Computed values

1. CCHCHCC on the Al-precovered (15.6 atoms nm⁻²), Al/Ir-terminated IrAl(110) surface, 1.02 nm² surface supercell: rev-vdW-DF2 (remark: this method missed its lab check on clean surfaces; the surface itself rearranges) ΔE_form (ref. CH4(g) and H2(g)) 6.83 eV, adsorption energy relative to that on the clean surface (positive = destabilized) -0.12 eV
2. fluorine incorporated in place of oxygen in an amorphous InGaZnO4 network quenched at 3 kelvin per picosecond, O site coordinated by one Zn (1.96 Å), one Ga (2.02 Å) and two In (2.19, 2.26 Å) in the pristine host, Fermi level at CBM, relative to ½F2 and ½O2: r2SCAN (remark: a learned potential made the glass; not checked against measurements; one site in one model) ΔEf (charge +1) -1.12 eV
3. breaking of the Si-O bond in a cluster model of SiO2, Si(OH)3-OSi(OH)2F, by HF with H3O⁺ participation in the aqueous phase, associative route in 1 M pre-associated etchant with 3 extra explicit solvent waters: ωB97M-V/SMD//B3LYP-D4 (remark: this method missed its lab check; a lower path may exist) Gibbs free energy barrier at 25 °C (largest rise from the reactants or any preceding minimum) 59.9 kJ/mol, log10 of the per-bond transition state theory rate in s⁻¹ at 25 °C with 1 M preformed etchant complex 2.3
4. dissociation step *IrCl(CO)3 → *IrCl(CO)2 + *CO on O/Ir(111) with 7.8 O atoms per nm² already on the surface, 1.03 nm² surface supercell: RPBE//rev-vdW-DF2 (remark: the layer rearranges into a higher form than its reference, and a lower one may exist) Ea from the adsorbed reactant 0.40 eV, Ea,app (from the gas-phase reactant) 0.35 eV, transition-state destabilisation relative to the clean surface, both energies referenced to the gas (positive = less stable) 1.88 eV
5. rutile SnO2 in P42/mnm, Cr on Sn's site, charge +2, spin 1, about C2v symmetry, nucleus: Sn with 6 O at 2.02 to 2.24 Å, 3.58 Å from the atom with the most spin, mean of 2 alike: PBEsol on HSE06 geometries (remark: the isotropic part lacks core polarization) ¹¹⁹Sn isotropic hyperfine parameter -13.1 MHz, axial component b of the tin-119 hyperfine tensor (A∥ = A_iso + 2b) -0.58 MHz
6. the gas-phase reaction TiCl3(OMe) → TiCl2(OMe) + Cl: a collision-limit estimate on ωB97M(2)//PBE0-D3(BJ) (remark: not checked against measurements) log10 of an upper bound on the high-pressure rate constant in s⁻¹ at 200 °C -25.6, log10 of an upper bound on the high-pressure rate constant in s⁻¹ at 300 °C -18.1, log10 of an upper bound on the high-pressure rate constant in s⁻¹ at 400 °C -12.8
7. corundum (Al2O3), W at an interstitial site, net magnetization 0 μB (q = +6), 1 μB (q = +5), metastable geometry for q = +5: DD-r2SCAN (remark: the same atoms are lower as another defect; one charge is never the lowest (negative U); an unsure charge correction) (+6/+5) level relative to the valence band maximum 1.03 eV, (+6/+5) level's depth below the conduction band minimum 9.12 eV
8. NiCl2(10-14) with one added NiCl2 unit, reaction Ni(en)* + 2 Cl* → NiCl2(en)(g) (en = ethylenediamine) at the added Ni atom (originally bonded to 4 Cl), 1.44 nm² cell: r2SCAN+rVV10 (remark: not checked against measurements) desorption energy of the volatile etch product 2.08 eV
9. Cl-modified NiAl(110) (4.3 Cl nm⁻² added to the bare surface), recoil ejection of Al from the surface, kick along the outward normal to the Al atom, which has 6 Al-Ni, 4 Al-Al and 1 Al-Cl bonds to the surface and lies 1.92 Å below the highest atom, 0.92 nm² cell at 0 K, one trajectory after a recoil of 9.264 eV: r2SCAN molecular dynamics ΔE_pot at 6.7 fs 0.69 eV, ΔE_pot at 13.94 fs 2.41 eV, ΔE_pot at 22.16 fs 2.70 eV, ΔE_pot at 30.9 fs 3.07 eV, ΔE_pot at 40.14 fs 3.88 eV, ΔE_pot at 51.67 fs 4.77 eV
10. amorphous ternary oxide containing indium and gallium in a mole ratio of 1 to 2, O atom (neighbours Ga at 1.81 Å (which has 4 O), In at 2.05 Å (5 O), In at 2.22 Å (7 O)), defect-free, melt-quenched sample 6, broadened by 1 eV, energy scale aligned to the experimental peak of ZnO: LAK with a full core hole on r2SCAN geometries (remark: not checked against measurements; a learned potential made the glass) oxygen K-edge photoabsorption cross section at peak 1 of 3 0.95 Mb, O K-edge XAS peak cross-section (peak 2 of 3) 0.80 Mb, maximum cross-section of the 3rd of 3 peaks in the O K-edge absorption spectrum 0.37 Mb
11. amorphous ternary oxide containing gallium and zinc in a mole ratio of 1 to 5, Zn atom (bonded to 4 O; 3.87 Å from the defect) at an O vacancy (charge +2; the missing O was bonded to 1 Ga and 3 Zn; nearest metals Ga at 2.0 Å, Zn at 2.1 Å, Zn at 2.6 Å, Zn at 2.7 Å and Ga at 3.2 Å): r2SCAN (remark: such values missed their lab check; a learned potential made the glass) ⁶⁷Zn quadrupolar coupling constant C_Q 26.8 MHz, quadrupole asymmetry parameter η 0.30
12. TiO2 in non-crystalline form, reaction Ti-O + H2S → Ti-SH + H-O of one molecule with one Ti-O bond, one scissile bond of 1.88 Å selected for a low-lying transition state, with 6 O around the target Ti and 3 Ti around the leaving O, whose other bonds are at 94° and 131° to it: r2SCAN+rVV10 (remark: barely checked against measurements; a learned potential made the glass; other bonds change too; probably about 0.2 eV too low, to judge by coupled cluster on molecules; the search is unsure in glasses with a metal; the attacked bond doesn't fully break; includes a lasting rearrangement of the glass; a higher saddle may lie on the way) saddle-point energy (isolated molecule + pristine glass taken as zero) 0.77 eV
13. initially bare tetragonal SrTiO3(001), SrO-ended, after replacing 2.5 O per nm² by S, 1.21 nm² cell: r2SCAN+rVV10 (remark: from a provisional projection) initial mean ICOHP of intact Sr–O backbonds, surface Sr later bonded to 1 added S -0.62 eV, ⟨ICOHP⟩ of intact Sr–O backbonds, after modification, surface Sr with 1 added S -0.58 eV
14. β-Ga2O3 in C2/m, #12, C-on-O substitution adjacent to a Li-on-Ga substitution, charge +1, spin 1/2, on the Ga site with 6 O at a mean 2.00 Å and the O site with 4 Ga at a mean 2.01 Å, about Cs symmetry, nucleus: C with 2 O at 1.39 Å, 1 Ga at 2.01 Å and 1 Li at 2.11 Å, part of the defect and with the most spin: HSE06 (remark: this charge is never the stable one) isotropic HFCC for ¹³C 153 MHz, dipolar ¹³C hyperfine coupling constant T (A∥ = a_iso + 2T) 69.0 MHz, N↑ − N↓ in the atom's Voronoi cell 0.601 electrons, s-projected spin magnetization within the atom's PAW sphere 0.033 electrons, integrated p spin density inside the atomic PAW sphere 0.349 electrons
15. elementary step CH3C(CH2)OH* → CH3C(CH)OH* + H* on the Al/Cu-terminated η2-CuAl(001) surface, with cell axes ordered b < c < a: rev-vdW-DF2 (remark: not checked against measurements) ΔrE for separately adsorbed species 0.57 eV
16. Mo segregated to the coincidence interface between Cu(111) and N-terminated wurtzite AlN(000-1), 0.72 nm² of interface per solute atom, surface cell ratio 13:9, relative rotation 13.9°, residual AlN strain -2.2% / -2.2%: PBEsol (remark: the same calculation in r2SCAN missed its lab check; an idealized interface, with no sites tried inside the AlN; the cell's two interfaces act on each other across the thin layer; the fracture surfaces are metastable; the conductor would break within itself first) Rice-Wang change in work of separation per solute atom, solute on the Cu fracture surface (negative if embrittling) 0.32 eV
17. cubic TaN(100), bare before modification, with each of 5.2 N per nm² replaced by 2 O, removal of one surface atom as TaO2(g), surface unit cell of 0.77 nm²: RPBE//r2SCAN+rVV10 (remark: not checked against measurements; a rebuilt layer, which a real surface needn't reach; an upper bound; r2SCAN+rVV10's magnetism here may be an artefact; the slab may be too thin; the starting surface has a lower form) removal energy of the most easily removed site found, with surface species providing any ligands 7.34 eV
18. amorphous SiO2 with 4.1 OH/nm², band of the C-C stretch of CH3 bonded to C (mixed with the N-C stretch of CH3 bonded to N; the higher in wavenumber of 2 such; 2 modes per cell) at the reacting site before the step O-H* + (O)2Hf(NEtMe)2* → (O)3Hf(NEtMe)* + HNEtMe (earlier: Hf(NEtMe)4 binds at O-H and loses NEtMe as HNEtMe, then the grafted group loses NEtMe as HNEtMe to another O-H), 1.5 nm² supercell: rev-vdW-DF2 (remark: not checked against measurements; one small patch, and a learned potential made the glass) per-cell infrared absorption intensity for light polarized normal to the surface 14 km/mol
19. hydrogen loss from adsorbed HCOOH (HCOOH* → COOH* + H*) on the Ru(0001) slab carrying 1.9 preadsorbed C5H4Me groups per nm², 1.59 nm² surface supercell: harmonic transition-state theory on optB88-vdW//rev-vdW-DF2 (remark: the same calculation in rev-vdW-DF2 missed its lab check on clean surfaces' barriers; any barrier to entering the layer is left out) log₁₀ of the reaction probability per gas-surface collision at 300 °C, without blocking by the layer 0.0
20. luzonite Ga0.75Al0.25As in P-43m, #215, Er-on-Ga substitution, ordered compound, μi set to the pure elements: HSE06 (remark: the guest's 4f shell is frozen; not checked against measurements) formation energy ΔEf with the Fermi level at the center of the bandgap -0.37 eV, most stable charge state with the Fermi level at midgap 0.00 e, defect formation energy at the valence band maximum (q = 0) -0.37 eV
21. O vacancy with 2 N in place of 2 O beside it near the interface of amorphous Al2O3 on β-Ga2O3(-201), 1.1 Å on the β-Ga2O3 side of interface 1: TASK (remark: one site in one model; shallow levels aren't counted; involves a charge at which two N have bonded as N2 or its anion; the defect moves or rebonds away from this site; includes a wider rearrangement of the stack; a broken-symmetry spin state) stable charge state at EF = VBM of β-Ga2O3 6 e, stable charge state at EF = CBM of β-Ga2O3 -2 e
22. InP in F-43m, cleavage on the (111) plane, cut between atomic planes 2.56 Å apart, with In outermost on one side and P on the other: r2SCAN+rVV10 on r2SCAN geometries (remark: not checked against measurements; may depend on the slab's thickness) relaxed work of separation W_sep in the 1×1 surface cell (both surfaces combined) 2.82 J/m², unrelaxed work of separation (both surfaces combined) 2.85 J/m²
23. 2H-AlN, Li-on-Al substitution adjacent to a Mg-on-Al substitution, charge 0, spin 3/2, about Cs symmetry, nucleus: Li with 4 N at 1.97 to 2.12 Å, part of the defect, 1.97 Å from the atom with the most spin: PBEsol on HSE06 geometries contact hyperfine coupling to the lithium-7 nucleus -4.63 MHz, lithium-7 axial hyperfine parameter (A∥ − a_iso)/2 -0.98 MHz, ⁷Li quadrupolar coupling constant CQ 0.08 MHz, N↑ − N↓ in the atom's Voronoi cell 0.093 electrons
24. amorphous ternary oxide containing indium and gallium in a mole ratio of 1 to 1, O atom (bonded to 3 In at 2.13 to 2.16 Å), defect-free, melt-quenched sample 5: HSE06 on r2SCAN geometries (remark: such values missed their lab check; a learned potential made the glass) C_Q (e²qQ/h) of ¹⁷O 2.71 MHz